DFT results

[DD-r²SCAN] 4H-SiC (space group P63mc), Ga on Si's site next to a vacancy of C, in its lowest form at each charge (remark: not checked against measurements): V_rel (q = 0) = 2.0 Å³, slope of the defect formation energy versus biaxial strain in the (001) plane (tensile positive) for charge state 0 = 57 meV/%, minimum ∂E_form/∂ε over orientations, uniaxial tension along [100] with lateral relaxation, charge state 0 = 13 meV/%, maximum ∂E_form/∂ε over orientations, uniaxial tension along [100] with lateral relaxation, charge state 0 = 41 meV/%
[HSE06 ΔSCF] amorphous Al2O3 on amorphous SiO2, O atom (bonded to 2 Si at 1.73 to 1.77 Å and 1 Al at 1.81 Å; 3.3 Å from the defect's centre; 1.4 Å into the amorphous SiO2 from the interface) at an O vacancy with added H (charge +3; 0.6 Å into the amorphous Al2O3 from the interface) in a stack (remark: atoms' shifts narrowly missed their lab check; one small model of the interface; includes a wider rearrangement of the stack; atoms move off their sites; the passivant doesn't stay bonded at the defect; includes this model's interface dipole): EB − ⟨EB⟩ for O 1s (average taken inside the amorphous Al2O3 without the defect) = 4.16 eV
[PBEsol (partly with r²SCAN force constants) + T-matrix and Boltzmann transport] GaN, substitutional silicon impurity at the nitrogen site (SiN), neutral, 1 unpaired electron, 1e20 defects/cm³ (remark: the same calculation in r2SCAN missed its lab check; leaves out scattering by the defect's spin or reorientation; the change in the bonds probably reaches beyond the atoms calculated; from a small supercell, whose images affect the defect strongly): average inverse phonon lifetime due to defects at 1 THz = 0.85 ns⁻¹, average inverse phonon lifetime due to defects at 1.5 THz = 5.3 ns⁻¹, average inverse phonon lifetime due to defects at 2 THz = 23 ns⁻¹, average inverse phonon lifetime due to defects at 3 THz = 150 ns⁻¹, average inverse phonon lifetime due to defects at 4 THz = 140 ns⁻¹, average inverse phonon lifetime due to defects at 6 THz = 81 ns⁻¹
[PBE0-D3(BJ)//ωB97X-D3(BJ)] gas-phase dissociative electron attachment e⁻ + SbCl3(NHMe2) → SbCl2(NHMe2) + Cl⁻ (remark: not checked against measurements): thermochemical reaction threshold ΔE(0 K) = -0.03 eV
[HSE06 (partly with r²SCAN force constants) + T-matrix and Boltzmann transport] rhombohedral ZnInGaO4 (space group R3m), lithium in an interstitial position (Li_i), ordered model, charge +1, no free-carrier scattering, 1e20 defects/cm³ (remark: the same calculation in r2SCAN missed its lab check on dopants that give free carriers; the defect's scattering is probably a little low; the real, disordered material conducts heat much less well): average inverse phonon lifetime due to defects at 0.5 THz = 0.013 ns⁻¹, average inverse phonon lifetime due to defects at 1 THz = 0.21 ns⁻¹, average inverse phonon lifetime due to defects at 1.5 THz = 1.4 ns⁻¹
[r2SCAN] Mo (space group Im-3m), Cu-S pair (Cu on Mo's site and S on Mo's site), 108-site supercell, 2.96 Å apart, on lattice sites 2.73 Å apart, sharing no host neighbours: change in relaxation volume upon pair formation = 0.5 Å³, largest displacement among the host lattice atoms = 0.06 Å, Cu Bader charge = -0.36 e, nearest Cu–Mo separation = 2.74 Å, off-centre shift of copper relative to its lattice site = 0.02 Å, S Bader charge = -1.03 e
[r²SCAN on r²SCAN+rVV10 geometries] pristine GaAs(110), C atom (bonded to O and 2 C) of intact adsorbed hexafluoroacetylacetone (enol), coverage 0.74 per nm² (remark: less sure, as electrons probably drifted into a level that the hole pulls down): final-state Bader charge of C, including the core-hole charge = -0.45 e, ΔN_Bader of the adsorbate (core-hole state minus ground state, overestimates charge transfer) = 0.30
[LAK on r²SCAN geometries] a-InGaZnO (In:Ga:Zn = 2:1:2), Zn atom (neighbours O at 1.90, 1.92 and 1.95 Å; nearest metal Ga at 2.88 Å; 1.6 Å from the defect) at an O vacancy with one H 3.8 Å away (charge 0; as H on metal; the missing O was bonded to 2 In and 1 Zn; the metals nearest to the vacant site are Zn at 1.6 Å, Ga at 1.8 Å, Zn at 2.2 Å, Zn at 3.1 Å and In at 3.1 Å) (remark: not checked against measurements; a learned potential made the glass; the isotropic part lacks core polarization; this form is never the stable one in HSE06): isotropic part of the ⁶⁷Zn hyperfine interaction = 88.0 MHz, smallest-magnitude ⁶⁷Zn A-tensor principal component = 77.0 MHz, intermediate-magnitude principal value of the ⁶⁷Zn hyperfine tensor = 80.0 MHz, largest-magnitude principal value of the ⁶⁷Zn hyperfine tensor = 108 MHz
[transition-state theory with Eckart tunneling on PBE0-D3(BJ)//ωB97X-D3(BJ)] metathesis reaction WO(CH3)3Cl + Al(CH3)3 → WO(CH3)4 + Al(CH3)2Cl in the gas phase (remark: not checked against measurements; overstated, as the saddle lies below the reactants): log₁₀ of the second-order rate constant (cm³ molecule⁻¹ s⁻¹) in the infinite-pressure limit at 100 °C = -12.1, log₁₀ of the second-order rate constant (cm³ molecule⁻¹ s⁻¹) in the infinite-pressure limit at 200 °C = -13.1, log₁₀ of the second-order rate constant (cm³ molecule⁻¹ s⁻¹) in the infinite-pressure limit at 300 °C = -13.6, log₁₀ of the second-order rate constant (cm³ molecule⁻¹ s⁻¹) in the infinite-pressure limit at 400 °C = -14.0
[r2SCAN] tetragonal TiO2 (space group P4_2/mnm), rutile-type structure, in tension along [100], other stresses relaxed: d(Ti–O) of the most stretched bond at tensile strain ε = 0% = 1.981 Å, d(Ti–O) of the most stretched bond at tensile strain ε = 1% = 1.986 Å
[r²SCAN+rVV10] one Cd atom on suspended single-layer 1T-HfS2 with a closest-spaced pair of V_S, one per face (remark: this method missed its lab check): binding strength at the deepest site, measured from the isolated atom (positive if bound) = 1.19 eV, ETS (through-sheet penetration, free atom = 0) = 0.76 eV, energy relative to bulk Cd at its deepest site = 0.14 eV, saddle-point energy for Cd permeation through the sheet, relative to bulk Cd = 2.08 eV, energy relative to an adatom on the pristine sheet at its deepest site = -0.95 eV, relative energy of the pass-through transition state (zero: adatom on pristine sheet) = 1.00 eV
[rev-vdW-DF2 on r²SCAN+rVV10 geometries] hydrogenated amorphous silicon carbide (SiC:H) with 42% H (modelled as Si40C44H60), reaction Si-CH3 + CH3OH → Si-OCH3 + CH4 of one molecule with one Si-CH3 bond, at one 1.89 Å bond picked for a low product, with the attacked Si bonded to 4 C, and the leaving C to 3 H and 1 Si at angles of 104°, 109° and 122° to the bond (remark: barely checked against measurements; the glass is a bond-switching model; probably about 0.2 eV too low, to judge by coupled cluster on molecules): energy of the transition state with respect to the separated reactants (free molecule and glass) = 2.31 eV, activation energy relative to the molecule's lowest-energy state next to the bond = 2.46 eV
[r²SCAN ΔSCF on r²SCAN+rVV10 geometries] bare W(110), C atom (in C6H5CoO; bonded to H, 2 C and Co; one of 5 alike) of the adsorbed product of the step CoCp(CO)2 → Co(C5H5)(CO)* + CO*, coverage 0.88 per nm² (remark: not checked against measurements; the product may have lower forms): initial-state part of the C 1s shift (relative to C bonded to H, 2 C and Co in gaseous CoCp(CO)2, after adding the adsorbate-free surface's work function) = 0.74 eV
[ωB97M-V//ωB97X-D3(BJ)] gaseous LaEt2(NH2), name: amidodiethyllanthanum: energy change of the cation on relaxation from the neutral geometry = -0.99 eV
[LC-ωPBE-D3(BJ)/SMD//B3LYP-D4] Si–O bond cleavage in Si(OH)2F-OSi(OH)3 (a cluster model of SiO2) by HF in aqueous solution, 6 further explicit waters, etchant at 1 mol/L, an alternative to the lowest path found, associative path (remark: this method missed its lab check): ΔG‡ at 25 °C (maximum rise in G from the reactants or any prior minimum) = 43.6 kJ/mol
[rev-vdW-DF2] TiBr4(ads) on Al3Ti(110) (Al-term., 5.7 C2H5/nm² preadsorbed), 1.4 nm² cell (remark: this method missed its lab check on clean surfaces): ΔE_ads (negative for stable adsorption) = -0.39 eV
[HSE06] monoclinic ZrO2, substitutional calcium impurity at the zirconium site adjacent to a substitutional tantalum impurity at the zirconium site (CaZr–TaZr), charge 0, spin 1/2, about C1 symmetry, nucleus: O with 3 Zr at 2.04 to 2.18 Å, 2.8 Å from the atom with the most spin (remark: this charge is never the stable one): principal component of A(¹⁷O) with the smallest absolute value = 0.05 MHz, principal component of A(¹⁷O) with the second-largest magnitude = 0.47 MHz, principal component of A(¹⁷O) with the largest absolute value = -21.5 MHz, core correction A1c to the ¹⁷O Fermi-contact hyperfine coupling = 6.07 MHz
[HISS] interfacial As dangling bond (two Ga and one As back-bond) in Al2O3 on As-terminated GaAs(001), 1.2 Å into the GaAs from interface 1, the upper As-terminated (001) face of GaAs against Al2O3, total charge 0, reaction: As• + HF → As-F + H (remark: one path at one site in one model; the dangling bond's spin starts on another atom; the released atom ends up bonded, not free; an end point may not be fully relaxed; the path dips below its start; the path dips below its end; not checked against measurements): ΔE = E_final − E_initial = 1.10 eV
[LDA] wurtzite Al0.75Sc0.25N with Si on 4.17% of the cation sites and C on 4.17% of the anion sites, stress-free, one quasi-random Al34Sc12Si2C2N46 cell, lowest unconstrained path found for polarization reversal in 48 formula units (remark: not checked against measurements): barrier height for polarization switching = 85.0 meV per formula unit
[rev-vdW-DF2] adatom of hydrogen on the (111)-oriented palladium surface, the most weakly bound atom of an adsorbed layer of 15.1 H atoms/nm² (9 per cell), with the others left on the surface, most stable site: lowest of the three vibrational frequencies of H (host atoms fixed) = 868 cm-1, middle of the three vibrational frequencies of H (host atoms fixed) = 874 cm-1, H vibrational frequency (highest of three modes, frozen lattice) = 1035 cm-1
[r²SCAN with semicore states] a-InGaZnO (In:Ga:Zn = 1:2:1), O atom (bonded to 1 In and 2 Ga at 1.82 to 2.10 Å) (the 2nd highest in coupling of 3 such), defect-free, quenched sample 5 (remark: such values missed their lab check; a learned potential made the glass): ¹⁷O quadrupole coupling constant (C_Q) = 5.49 MHz
[PBEsol] orthorhombic Co2Si (space group Pnma), random vacancies on the Si sublattice, 3.1 per 100 lattice sites, or 9% of the Si sites, begun with parallel moments: typical nearest-neighbor distance d(Si–Si) = 3.02 Å, typical shortest Si–Co distance for each Si atom = 2.26 Å, typical nearest-neighbor distance d(Co–Co) = 2.43 Å
[DD-PBE0 on HSE06 geometries] AlN, substitutional potassium impurity at the aluminum site (KAl), charge +1, spin 3/2, about C3v symmetry, nucleus: Al with 4 N at 1.88 to 1.90 Å, 3.25 Å from the atom with the most spin, mean of 3 alike (remark: a state with opposed spins is lower; the ground state is unsure): e²qQ/h of ²⁷Al = 1.80 MHz, spin-up minus spin-down electron count in the atom's Voronoi cell = -0.001 electrons
[ωB97M-V//ωB97X-D3(BJ)] gas-phase dissociative ionization e⁻ + Cr(CO)4(PMe3) → Cr(CO)4⁺ + PMe3 + 2 e⁻ (remark: not checked against measurements; far from the other functionals; a ground state's spin is unsure): thermochemical reaction threshold ΔE(0 K) = 8.07 eV
[r²SCAN with half a core hole] amorphous In-Ga oxide (In:Ga = 1:2), O atom (neighbours Ga at 1.91 Å (which has 5 O), Ga at 1.93 Å (4 O), In at 2.21 Å (6 O), In at 2.35 Å (5 O); 2.06 Å from the defect) at an O vacancy (charge +2; the missing O was bonded to 1 In and 2 Ga; nearest metals In at 1.9 Å, Ga at 2.0 Å, Ga at 2.1 Å, In at 3.3 Å and In at 3.4 Å), 1 eV broadening, energy scale calibrated to ZnO's measured peak (remark: such values missed their lab check; a learned potential made the glass; includes a lasting rearrangement of the glass): O K-edge onset energy (σ = 0.25 Mb) = 532.42 eV, absorption-weighted mean photon energy ⟨E⟩ at the O K edge from 528 to 548 eV = 538.87 eV, O K-edge XAS peak position (1st of 2 peaks) = 534.8 eV, O K-edge XAS peak position (peak 2 of 2) = 536.6 eV
[r²SCAN+rVV10//rev-vdW-DF2] reaction AlH3(N(CH3)3)* → AlH3* + N(CH3)3* on Al/Co-terminated CoAl(110) precovered with 17.6 Co per nm², 0.91 nm² cell (remark: the same calculation in rev-vdW-DF2 missed its lab check on clean surfaces' barriers; the energy of spin polarization is rev-vdW-DF2's; an adsorbed state may be short-lived; it may split as it lands; the barrier may be far too high, as the path may not begin at the reactant's lowest pose; the path may rise further; only an estimate, as no saddle converged; the slab's lower magnetic state isn't used; further bonds break past the saddle): intrinsic activation energy of the surface step, from the adsorbed reactant = 3.60 eV
[DD-r²SCAN] m-HfO2, substitutional strontium impurity at the hafnium site adjacent to the oxygen vacancy (SrHf–VO), on the O site with 3 Hf neighbours at a mean 2.08 Å, net spin 0 μB at charge 0 and 1 μB at charge -1 (remark: from an extrapolated curve; such barriers missed their lab check, and real ones can be far lower): classical barrier for electron capture at charge state 0 (configuration-coordinate diagram) = 0.03 eV
[r²SCAN+rVV10 with HSE06 band edges + a hydrogenic model with r²SCAN's band mass] tetragonal GaAlSb2 (space group P-4m2), substitutional germanium impurity at the antimony site (GeSb), an ordered alloy, in the growth that favours it most, with chemical potentials relative to the elements of 0 eV for Ge and -0.41 eV for Sb (remark: not checked against measurements): ΔEf(q = 0) with the Fermi energy at the VBM = 0.68 eV
[r2SCAN] amorphous gallium-zinc oxide (1:5 Ga:Zn), Zn atom (bonded to 3 O and 1 H; to 4 O without the defect; 1.88 Å from the defect) at an O vacancy holding two H (charge 0; as two H on metals; the missing O was bonded to 1 Ga and 3 Zn; nearest metals Zn at 1.6 Å, Ga at 2.0 Å, Zn at 2.2 Å, Zn at 2.3 Å and Ga at 3.3 Å) (remark: not checked against measurements; a learned potential made the glass; with the core hole its sign may differ): Zn 1s XPS binding energy shift (initial-state approximation) referenced to the mean of all Zn sites in the defect-free film = 0.31 eV, change in the atom's initial-state Zn 1s binding energy on introducing the defect = 0.54 eV
[r2SCAN] a-InGaZnO (In:Ga:Zn = 2:3:1), Ga atom (bonded to 4 O; 3.49 Å from the defect) at an O vacancy (charge 0; the missing O was bonded to 1 In and 2 Ga; nearest metals Ga at 1.7 Å, Ga at 1.8 Å, In at 2.6 Å, In at 3.2 Å and Zn at 3.5 Å) (remark: not checked against measurements; a learned potential made the glass; with the core hole its sign may differ): Ga 1s XPS binding energy shift (initial-state approximation) referenced to the mean of all Ga sites in the defect-free film = 0.18 eV, change in the atom's initial-state Ga 1s binding energy on introducing the defect = -0.11 eV
[RPBE on rescaled r²SCAN geometries] cubic HfN (space group Fm-3m), freestanding nanowire (growth direction [100], diameter 0.76 nm), 18 atoms per repeat, as Hf9N9: DOS at EF = 0.454 states/(eV atom)
[LAK on r²SCAN geometries] a-InGaZnO (In:Ga:Zn = 2:1:3), O atom (bonded to 2 In, 1 Ga and 1 Zn; 2.73 Å from the defect) at an O vacancy holding one H (charge +1; as H on metal; the missing O was bonded to 2 In and 2 Zn; nearest metals Zn at 2.0 Å, In at 2.1 Å, In at 2.4 Å, Zn at 2.5 Å and Zn at 3.5 Å) (remark: such values missed their lab check; a learned potential made the glass): ¹⁷O quadrupole coupling constant (C_Q) = -1.95 MHz